First-principles data

When CaRuO3 in Cmcm is calculated with GGA-PBEsol (remark: doubtful), the density of states at the Fermi level is 0.546 states/eV per atom.